Relaxed structures from a DFT study of Sn on C's site at the 30° Shockley partial in C (Fd-3m)

They can include metastable forms and reference structures, such as a clean host or a free molecule. Learned potentials proposed many of the starting structures, and made any amorphous part.

The defect in the dipole's cell (C575Sn), relaxed in r2SCAN:
576
Lattice="13.4648 -12.3769 0.6472 12.7765 12.3769 -0.4994 0 0 10.0687" pbc="T T T"
C 7.855 5.905 -0.181
C 10.814 3.846 -0.058
C 16.617 4.386 -0.069
C 12.256 5.906 -0.056
C 16.608 5.917 -0.083
C 9.331 6.414 -0.116
C 13.71 6.421 -0.05
C 18.052 6.439 -0.124
C 9.346 7.957 -0.105
C 10.817 8.481 -0.051
C 9.403 1.78 -0.024
C 13.773 1.799 0.015
C 10.849 2.306 -0.017
C 15.208 2.321 -0.005
C 15.178 3.861 -0.039
C 12.267 4.365 -0.045
C 13.719 7.961 -0.038
C 15.169 8.472 -0.045
C 10.857 10.033 -0.006
C 15.194 10.011 -0.011
C 12.331 10.548 0.024
C 8.117 -0.293 0.134
C 12.396 -0.263 0.087
C 9.508 0.236 0.077
C 13.827 0.255 0.069
C 8.142 -1.852 0.207
C 6.735 -3.937 0.314
C 6.735 -2.453 0.303
C 19.811 -2.368 0.349
C 5.278 -4.424 0.376
C 19.808 -3.9 0.368
C 21.325 -2.12 0.501
C 3.852 -1.858 0.466
C 3.888 -0.281 0.557
C 2.509 0.251 0.619
Sn 21.388 -0.232 0.724
C 2.631 1.814 0.739
C 25.886 -0.258 0.757
C 24.47 0.281 0.789
C 4.13 2.314 0.802
C 4.16 3.858 0.862
C 21.664 2.402 1.019
C 21.681 3.922 1.014
C 5.642 4.35 0.976
C 7.117 6.426 1.044
C 8.608 3.836 1.137
C 18.781 4.428 1.123
C 18.778 5.942 1.112
C 6.027 -0.436 1.2
C 7.184 1.742 1.154
C 20.172 1.971 1.184
C 8.639 2.291 1.186
C 17.365 2.349 1.219
C 13.002 3.852 1.226
C 17.345 3.886 1.18
C 10.072 4.357 1.177
C 14.447 4.371 1.218
C 10.064 5.902 1.164
C 14.436 5.908 1.205
C 11.527 6.42 1.195
C 15.883 6.425 1.187
C 11.538 7.965 1.21
C 15.888 7.957 1.194
C 13.001 8.479 1.229
C 14.569 -0.257 1.338
C 11.657 0.25 1.335
C 15.994 0.267 1.318
C 11.593 1.792 1.268
C 15.941 1.813 1.259
C 13.035 2.312 1.261
C 13.037 10.023 1.27
C 14.495 10.538 1.274
C 11.753 -10.527 1.38
C 13.211 -10.022 1.383
C 13.243 -8.479 1.428
C 14.704 -7.974 1.445
C 13.234 -3.858 1.442
C 13.199 -2.318 1.41
C 10.288 -1.815 1.419
C 14.64 -1.802 1.403
C 10.227 -0.273 1.361
C 18.784 -0.189 1.381
C 7.348 0.202 1.351
C 10.354 -7.95 1.472
C 10.354 -6.42 1.482
C 14.712 -6.43 1.465
C 11.803 -5.908 1.461
C 16.173 -5.925 1.496
C 11.788 -4.372 1.452
C 16.162 -4.377 1.488
C 8.886 -3.878 1.497
C 17.621 -3.864 1.527
C 8.861 -2.343 1.465
C 17.588 -2.312 1.484
C 6.009 -1.907 1.55
C 19.04 -1.77 1.518
C 19.113 -6.467 1.618
C 7.454 -5.928 1.564
C 7.449 -4.411 1.558
C 20.585 -4.397 1.686
C 4.556 -3.913 1.658
C 4.573 -2.391 1.671
C 19.968 0.564 1.681
C 22.086 -3.916 1.806
C 22.102 -2.388 1.838
C 4.74 0.213 1.791
C 23.607 -1.819 1.907
C 1.79 -0.27 1.858
C 0.375 0.261 1.895
C 23.764 -0.228 2.069
C 4.866 1.763 2.057
C 22.407 1.91 2.246
C 22.443 0.397 2.275
C 6.386 2.243 2.302
C 6.385 3.817 2.285
C 20.954 4.444 2.304
C 7.856 5.905 2.339
C 19.475 2.517 2.416
C 19.486 3.981 2.383
C 7.859 4.346 2.356
C 16.617 4.388 2.45
C 16.608 5.919 2.435
C 9.331 6.413 2.408
C 18.053 6.441 2.395
C 9.344 7.958 2.424
C 9.394 1.778 2.496
C 13.774 1.8 2.533
C 18.063 1.87 2.493
C 10.846 2.304 2.502
C 15.207 2.322 2.514
C 10.812 3.845 2.46
C 15.178 3.862 2.479
C 12.266 4.364 2.473
C 12.257 5.906 2.461
C 13.711 6.421 2.466
C 13.721 7.962 2.478
C 10.816 8.481 2.469
C 15.175 8.474 2.471
C 10.85 10.03 2.515
C 15.208 10.016 2.504
C 12.33 10.545 2.545
C 13.918 -10.547 2.627
C 12.402 -0.262 2.604
C 16.68 -0.245 2.622
C 9.469 0.238 2.607
C 13.831 0.256 2.588
C 18.04 0.284 2.587
C 11.062 -9.982 2.68
C 15.389 -10.035 2.652
C 11.08 -8.457 2.712
C 15.425 -8.492 2.704
C 12.527 -7.955 2.7
C 12.531 -6.42 2.715
C 13.983 -5.912 2.719
C 9.618 -4.381 2.744
C 13.969 -4.373 2.712
C 11.057 -3.862 2.711
C 15.42 -3.861 2.724
C 11.025 -2.324 2.679
C 15.381 -2.32 2.688
C 8.12 -1.834 2.728
C 12.46 -1.805 2.657
C 16.82 -1.794 2.699
C 8.026 -0.301 2.661
C 16.899 -7.991 2.754
C 8.182 -6.423 2.8
C 16.909 -6.44 2.773
C 9.628 -5.909 2.755
C 18.38 -5.932 2.84
C 18.376 -4.368 2.824
C 6.715 -3.894 2.835
C 6.702 -2.351 2.824
C 5.275 -4.414 2.894
C 19.853 -3.842 2.891
C 19.849 -2.262 2.871
C 3.888 -1.858 2.98
C 21.386 -1.776 3.089
C 3.995 -0.301 3.061
C 2.558 0.246 3.119
C 20.214 0.478 3.222
C 2.645 1.811 3.25
C 25.894 -0.262 3.293
C 24.49 0.268 3.33
C 4.137 2.308 3.314
C 21.572 -0.177 3.354
C 4.165 3.858 3.376
C 21.673 2.437 3.517
C 21.683 3.943 3.536
C 5.645 4.353 3.491
C 20.237 1.953 3.583
C 18.774 5.95 3.644
C 7.12 6.438 3.558
C 7.162 1.734 3.681
C 8.632 2.284 3.706
C 17.356 2.354 3.747
C 8.604 3.833 3.655
C 13.002 3.852 3.743
C 17.34 3.892 3.709
C 10.071 4.354 3.695
C 14.447 4.371 3.735
C 18.775 4.441 3.659
C 10.064 5.899 3.681
C 14.436 5.908 3.723
C 11.528 6.418 3.712
C 15.882 6.425 3.705
C 11.541 7.963 3.726
C 15.887 7.955 3.713
C 13.004 8.476 3.745
C 18.927 -0.197 3.802
C 11.661 0.25 3.845
C 11.595 1.792 3.784
C 15.933 1.815 3.787
C 13.035 2.312 3.779
C 13.041 10.019 3.783
C 14.501 10.536 3.787
C 11.761 -10.532 3.906
C 13.214 -10.021 3.905
C 13.244 -8.478 3.947
C 13.197 -2.319 3.93
C 10.29 -1.815 3.931
C 14.635 -1.802 3.925
C 10.234 -0.271 3.869
C 14.559 -0.257 3.872
C 7.272 0.2 3.936
C 15.974 0.266 3.856
C 14.705 -7.971 3.963
C 10.354 -7.942 3.991
C 10.356 -6.415 4.001
C 14.714 -6.428 3.982
C 11.802 -5.906 3.979
C 16.177 -5.919 4.014
C 11.788 -4.371 3.971
C 16.167 -4.371 4.004
C 8.887 -3.877 4.009
C 13.233 -3.858 3.961
C 17.631 -3.849 4.043
C 8.863 -2.343 3.977
C 17.599 -2.297 3.998
C 19.068 -1.741 4.024
C 19.117 -6.458 4.133
C 7.453 -5.924 4.076
C 7.449 -4.409 4.066
C 20.592 -4.369 4.198
C 4.552 -3.915 4.181
C 4.563 -2.398 4.207
C 5.984 -1.904 4.16
C 22.076 -3.874 4.306
C 22.104 -2.316 4.359
C 23.603 -1.815 4.428
C 1.809 -0.272 4.366
C 4.664 0.219 4.374
C 0.396 0.257 4.4
C 5.974 -0.433 4.523
C 23.701 -0.247 4.562
C 22.242 0.305 4.638
C 4.847 1.773 4.585
C 22.354 1.871 4.722
C 6.379 2.256 4.822
C 6.382 3.822 4.802
C 20.957 4.438 4.819
C 19.527 2.377 4.9
C 19.513 3.918 4.886
C 7.858 4.349 4.871
C 7.857 5.91 4.852
C 9.33 6.42 4.915
C 18.05 6.444 4.915
C 9.342 7.973 4.928
C 9.403 1.779 5.01
C 18.109 1.841 4.992
C 10.849 2.305 5.018
C 15.204 2.323 5.034
C 10.815 3.844 4.976
C 15.176 3.863 4.998
C 12.267 4.364 4.99
C 16.614 4.39 4.97
C 12.258 5.904 4.977
C 16.606 5.92 4.955
C 13.711 6.42 4.984
C 13.721 7.959 4.995
C 10.819 8.481 4.98
C 15.171 8.471 4.989
C 10.86 10.025 5.026
C 15.197 10.009 5.023
C 13.928 -10.548 5.14
C 12.394 -0.263 5.125
C 16.755 -0.243 5.112
C 9.509 0.236 5.111
C 13.823 0.255 5.11
C 18.195 0.3 5.063
C 13.771 1.8 5.054
C 12.336 10.543 5.054
C 11.042 -10.013 5.189
C 15.396 -10.036 5.166
C 11.069 -8.47 5.227
C 15.429 -8.492 5.219
C 12.523 -7.963 5.216
C 12.529 -6.423 5.232
C 13.983 -5.913 5.236
C 13.971 -4.372 5.228
C 11.055 -3.861 5.229
C 15.425 -3.858 5.241
C 11.022 -2.323 5.198
C 15.389 -2.314 5.204
C 8.142 -1.852 5.241
C 12.456 -1.805 5.176
C 16.839 -1.788 5.211
C 8.117 -0.293 5.168
C 16.902 -7.991 5.269
C 8.178 -6.421 5.319
C 16.912 -6.439 5.289
C 9.626 -5.909 5.273
C 9.614 -4.38 5.262
C 18.379 -4.364 5.339
C 6.735 -3.935 5.349
C 6.735 -2.452 5.338
C 18.382 -5.929 5.355
C 5.277 -4.421 5.413
C 19.853 -3.834 5.406
C 19.851 -2.254 5.389
C 3.854 -1.859 5.5
C 21.377 -1.774 5.617
C 3.893 -0.282 5.59
C 2.518 0.25 5.651
C 25.896 -0.265 5.782
C 24.478 0.264 5.812
C 2.637 1.815 5.772
C 4.133 2.315 5.835
C 21.509 -0.214 5.873
C 4.163 3.861 5.895
C 21.669 2.406 6.024
C 21.681 3.927 6.046
C 5.644 4.353 6.008
C 7.121 6.436 6.071
C 6.028 -0.436 6.235
C 7.184 1.742 6.188
C 20.23 1.918 6.16
C 8.639 2.29 6.22
C 8.608 3.835 6.169
C 17.348 3.884 6.217
C 10.072 4.355 6.207
C 18.783 4.424 6.159
C 10.065 5.897 6.192
C 14.436 5.909 6.241
C 18.779 5.942 6.15
C 11.528 6.417 6.227
C 15.883 6.426 6.224
C 11.542 7.962 6.241
C 15.888 7.957 6.23
C 11.593 1.792 6.303
C 15.946 1.812 6.295
C 13.034 2.312 6.297
C 17.374 2.345 6.253
C 13.002 3.852 6.261
C 14.447 4.371 6.254
C 13.004 8.476 6.261
C 13.042 10.018 6.301
C 14.499 10.536 6.306
C 11.76 -10.539 6.41
C 13.216 -10.026 6.414
C 13.2 -2.318 6.445
C 14.642 -1.801 6.439
C 10.227 -0.273 6.397
C 14.575 -0.257 6.377
C 18.891 -0.205 6.361
C 7.348 0.202 6.385
C 11.656 0.25 6.372
C 16.006 0.267 6.355
C 13.244 -8.482 6.461
C 10.353 -7.95 6.505
C 14.705 -7.973 6.478
C 10.355 -6.419 6.516
C 14.714 -6.429 6.498
C 11.802 -5.908 6.495
C 16.177 -5.921 6.529
C 11.789 -4.372 6.487
C 16.167 -4.373 6.52
C 8.886 -3.877 6.532
C 13.234 -3.858 6.477
C 8.861 -2.342 6.5
C 17.599 -2.303 6.515
C 10.288 -1.814 6.454
C 19.057 -1.753 6.544
C 20.216 0.439 6.488
C 19.117 -6.458 6.649
C 7.453 -5.924 6.6
C 7.449 -4.408 6.594
C 17.63 -3.852 6.559
C 6.01 -1.907 6.585
C 20.595 -4.375 6.709
C 4.556 -3.911 6.694
C 4.573 -2.39 6.706
C 22.082 -3.886 6.814
C 4.742 0.213 6.826
C 22.118 -2.337 6.864
C 23.622 -1.827 6.932
C 1.8 -0.272 6.886
C 0.392 0.257 6.916
C 23.762 -0.259 7.036
C 22.372 0.274 7.05
C 4.867 1.763 7.09
C 22.398 1.866 7.205
C 6.386 2.243 7.335
C 6.385 3.816 7.317
C 20.958 4.439 7.329
C 19.507 2.455 7.413
C 19.502 3.945 7.4
C 7.858 4.345 7.386
C 7.856 5.902 7.366
C 9.333 6.406 7.425
C 18.055 6.438 7.429
C 9.348 7.943 7.432
C 9.394 1.778 7.53
C 18.099 1.851 7.512
C 10.845 2.304 7.536
C 15.212 2.32 7.548
C 10.812 3.845 7.493
C 15.181 3.861 7.513
C 12.266 4.364 7.507
C 16.62 4.385 7.484
C 12.257 5.905 7.495
C 16.61 5.918 7.47
C 13.711 6.421 7.501
C 13.721 7.962 7.513
C 10.82 8.473 7.496
C 15.175 8.475 7.506
C 10.86 10.02 7.542
C 15.208 10.016 7.538
C 12.404 -0.262 7.639
C 16.733 -0.244 7.638
C 9.469 0.238 7.642
C 13.836 0.256 7.622
C 18.131 0.286 7.586
C 13.777 1.799 7.568
C 12.337 10.541 7.571
C 13.926 -10.549 7.656
C 11.059 -10.011 7.694
C 15.393 -10.035 7.684
C 11.075 -8.469 7.739
C 15.427 -8.492 7.737
C 12.525 -7.962 7.73
C 12.53 -6.423 7.748
C 13.971 -4.372 7.744
C 11.057 -3.862 7.746
C 11.026 -2.324 7.714
C 15.388 -2.317 7.72
C 12.461 -1.805 7.692
C 16.835 -1.792 7.729
C 8.025 -0.301 7.696
C 16.9 -7.992 7.786
C 8.182 -6.426 7.832
C 16.91 -6.44 7.806
C 9.628 -5.911 7.788
C 13.983 -5.913 7.752
C 9.617 -4.382 7.778
C 15.423 -3.859 7.757
C 8.119 -1.834 7.763
C 18.381 -5.933 7.871
C 5.276 -4.415 7.93
C 18.378 -4.37 7.854
C 6.715 -3.894 7.87
C 19.856 -3.848 7.917
C 6.701 -2.351 7.86
C 19.863 -2.273 7.896
C 3.888 -1.857 8.015
C 21.415 -1.802 8.106
C 3.994 -0.301 8.096
C 21.651 -0.21 8.241
C 2.558 0.245 8.152
C 20.304 0.43 8.191
C 25.909 -0.265 8.293
C 24.518 0.262 8.316
C 2.644 1.809 8.283
C 4.136 2.306 8.348
C 4.163 3.855 8.409
C 21.688 2.424 8.508
C 5.643 4.348 8.524
C 20.272 1.904 8.586
C 21.687 3.934 8.551
C 7.116 6.424 8.587
C 7.161 1.734 8.715
C 8.632 2.285 8.74
C 8.604 3.833 8.689
C 17.349 3.882 8.737
C 10.07 4.355 8.727
C 18.785 4.419 8.681
C 10.064 5.899 8.712
C 18.78 5.938 8.671
C 11.527 6.418 8.746
C 15.882 6.424 8.739
C 15.886 7.954 8.748
C 18.989 -0.219 8.824
C 11.595 1.792 8.818
C 15.946 1.811 8.814
C 13.036 2.312 8.812
C 17.372 2.344 8.772
C 13.003 3.852 8.777
C 14.448 4.37 8.769
C 14.436 5.908 8.757
C 11.54 7.963 8.76
C 13.003 8.478 8.78
C 13.04 10.022 8.818
C 14.499 10.538 8.822
C 11.772 -10.536 8.923
C 13.218 -10.022 8.93
C 10.234 -0.271 8.903
C 14.572 -0.258 8.898
C 11.661 0.25 8.879
C 16 0.264 8.876
C 13.245 -8.479 8.978
C 14.705 -7.973 8.995
C 10.357 -7.946 9.018
C 10.357 -6.418 9.031
C 14.713 -6.429 9.015
C 11.803 -5.907 9.012
C 16.175 -5.923 9.046
C 11.789 -4.372 9.004
C 16.166 -4.374 9.036
C 8.887 -3.879 9.043
C 13.235 -3.858 8.994
C 8.863 -2.343 9.011
C 13.2 -2.318 8.962
C 17.603 -2.305 9.028
C 10.29 -1.815 8.965
C 14.641 -1.801 8.956
C 7.271 0.2 8.97
C 7.455 -5.929 9.108
C 7.45 -4.412 9.1
C 17.628 -3.86 9.074
C 19.077 -1.773 9.051
C 19.113 -6.468 9.165
C 20.585 -4.399 9.223
C 4.552 -3.916 9.215
C 4.563 -2.398 9.242
C 5.984 -1.904 9.195
C 22.091 -3.932 9.304
C 22.11 -2.419 9.35
C 1.802 -0.271 9.4
C 4.661 0.219 9.41
C 0.387 0.26 9.43
C 22.467 0.394 9.363
C 23.612 -1.832 9.451
C 23.777 -0.244 9.531
C 5.972 -0.433 9.559
C 4.845 1.772 9.62
C 22.408 1.89 9.688
C 6.381 3.82 9.837
C 20.961 4.423 9.847
C 6.378 2.255 9.857
C 19.527 2.363 9.938
C 19.518 3.906 9.913
C 7.857 4.347 9.906
C 18.11 1.837 10.023
C 16.759 -0.246 10.137
C 18.196 0.302 10.1
C 13.923 -10.549 10.173
C 11.062 -9.99 10.21
C 15.392 -10.038 10.2
C 12.527 -7.957 10.248
C 11.023 -2.324 10.231
C 15.39 -2.315 10.236
C 12.458 -1.805 10.208
C 16.841 -1.792 10.242
C 11.078 -8.46 10.257
C 15.425 -8.496 10.253
C 16.896 -7.998 10.303
C 16.905 -6.451 10.323
C 8.18 -6.429 10.35
C 12.531 -6.421 10.265
C 9.627 -5.913 10.305
C 13.984 -5.912 10.269
C 9.615 -4.382 10.295
C 13.971 -4.372 10.262
C 11.055 -3.862 10.263
C 15.425 -3.859 10.274
C 18.368 -5.95 10.389
C 18.358 -4.403 10.373
